{"formula": "Pb₅S₃SeTe", "sg": "R3m", "case": "(11-20) surface, t_film = 4.3 Å", "xc": "DFT-PBE", "ionization energy [eV]": 4.72}
{"formula": "Ge₂N₂O", "sg": "Cmc2₁", "case": "(010) surface, t_film = 8.8 Å", "xc": "WC", "ionization energy [eV]": 6.52}
{"formula": "Cd₂Zn₂SSe₃", "sg": "Pm", "xc": "DFT-PBEsol", "atomic volume [Å³ per atom]": 24.4}
{"formula": "SiSn", "sg": "P1", "case": "Al substituting for Si (site 4 of 4), 1 in 16", "xc": "rVV10", "remark": "doubtful: it includes the strain energy of another functional's geometry", "ΔE_sub [eV]": -0.24}
{"formula": "Cu₂HgBr₄", "sg": "I-42m", "case": "point defect Bi(Hg), 1 in every 5 substituted", "xc": "DFT-r2SCAN", "remark": "doubtful", "ΔE_sub [eV]": 0.93}
{"formula": "ZrPdSn", "sg": "F-43m", "case": "(110) surface, 4.5 Å film", "xc": "DFT-PBEsol", "specific surface energy [J m-2]": 1.71}
{"formula": "zincblende InN", "xc": "PET-MAD-S 1.6 (machine-learned potential)", "ΔH_f [eV atom⁻¹]": -0.11, "measured": "InN (P63mc): formation enthalpy -0.0881 eV/atom"}
{"formula": "Pd₂SnGe", "sg": "Pmn2₁", "case": "(100) surface, t_film = 5.4 Å", "xc": "DFT-PBE", "remark": "doubtful: it includes the strain energy of another functional's geometry", "specific surface energy [J m-2]": 0.99}